We ran PBE0-D3(BJ)//ωB97X-D3(BJ) on the gas-phase dissociative electron attachment e⁻ + InCl(NMe2)2 → In(NMe2)2⁻ + Cl (remark: not checked against measurements) and found that its thermochemical threshold Eth(0 K) is 2.01 eV.
We ran r2SCAN on r2SCAN+rVV10 geometries on an O atom (bonded to H and C; donating an H bond to O) of intact adsorbed acetylacetone (enol) on bare β-Si3N4 (0001) surface (coverage 0.67 × 10¹⁴ cm⁻²) (remark: the surface is metastable, as it has a lower form; at best metastable, as a reacted form is lower; less sure, as electrons probably drifted into a level that the hole pulls down) and found that its Bader charge of O with the core hole (hole charge included) is -0.74 e and its number of electrons gained by the adsorbate on core-hole formation from Bader analysis, which overestimates the charge transfer is 0.33.
We ran HSE06 on Tc at the Ga position in cubic GaP (spin-polarized, total moment 1 μB at charge state +1 and 0 μB at charge state 0) (remark: such barriers missed their lab check, and real ones can be far lower) and found that its ΔEb for hole capture, q = 0 (classical, from potential energy curves along the configuration coordinate) is 0.06 eV and its Marcus-theory energy barrier to hole capture, initial charge 0 is 0.06 eV.
When an O atom (neighbours Ga at 1.81 Å (which has 4 O), Ga at 1.81 Å (4 O), In at 2.46 Å (5 O); 2.62 Å from the defect) at interstitial H (charge -1; as H on metal; nearest metals In at 1.9 Å, In at 2.0 Å, Ga at 3.2 Å, Ga at 3.3 Å and Ga at 3.4 Å) in InGaZnO4 with an amorphous structure is calculated with r²SCAN (remark: such values missed their lab check; a learned potential made the glass; usually not the lowest form at this charge; includes a lasting rearrangement of the glass), the ¹⁷O quadrupolar coupling constant C_Q is 5.14 MHz and the EFG asymmetry parameter η is 0.09.
We ran harmonic transition-state theory on optB88-vdW//rev-vdW-DF2 on the elementary step SiH4(ads) + I(ads) → SiH3(ads) + HI(ads) on the Si-terminated (10-12) surface of NbSi2 (remark: the same calculation in rev-vdW-DF2 missed its lab check on barriers; a lower path, on which other bonds change too, may exist) and found that its log10 of the forward reaction rate per site in s⁻¹ at unit coverages and 200 °C is -2.5, its log10 of the forward reaction rate per site in s⁻¹ at unit coverages and 300 °C is 0.3, its log10 of the forward reaction rate per site in s⁻¹ at unit coverages and 400 °C is 2.4 and its log10 kb (s⁻¹ per site, unit coverages) at 300 °C is 9.4.
When gaseous MgH(tBu)⁻ (doublet, anion of: (tert-butyl)hydridomagnesium) is calculated with ωB97X-D3(BJ), the Hirshfeld charge of the magnesium atom is -0.10 e, the charge from Hirshfeld population analysis on the lone H bound to the central Mg is -0.32 e, the Hirshfeld (stockholder) charge of the tertiary butyl group is -0.58 e, the Mg Hirshfeld spin population is 0.81, the Hirshfeld Nα − Nβ for the terminal H on the central Mg is 0.05 and the Hirshfeld spin population on the tert-butyl ligand is 0.14.
When CHOH(ads) → HCO(ads) + H(ads) on the Ir(111) surface is calculated with rev-vdW-DF2 (remark: not checked against measurements), the energy change of the surface reaction, each species adsorbed on its own is -0.30 eV.
When the Bi_Si–Al_Si complex in diamond cubic Si (charge 0, atom: Al with 3 Si at 2.39 Å and 1 Bi at 2.66 Å, part of the defect) is calculated with PBEsol ΔSCF on r2SCAN geometries (remark: such values missed their lab check, which had only other elements; one k-point can split like atoms by about 0.3 eV), the Al 2p binding energy minus that of aluminum substituting for silicon in charge state -1 is 0.63 eV.